Computed values

Crystal & Symmetry & Case & Theory & Remark & Result \\
\hline
CaZn$_2$O$_3$ & Immm & at the lattice parameters of SrZn$_2$O$_3$ & SevenNet-0 (machine-learned potential) & - & compression modulus 89 GPa \\
Cs$_2$BiF$_6$ & Fm-3m & - & mBEEF & doubtful: the average over energy may be far from the value at the Fermi level itself, and can even change the other way & density of electronic states g(E) within roughly 0.2 eV on either side of the Fermi level 0.555 states/eV per atom \\